First-principles data

[DFT (r2SCAN)] hexagonal LaCo₂Al₉ in P6/mmm, hexagonal: mean Bader effective charge QB of La = 1.39 e, mean Bader effective charge QB of Co = -5.29 e, mean Bader effective charge QB of Al = 1.02 e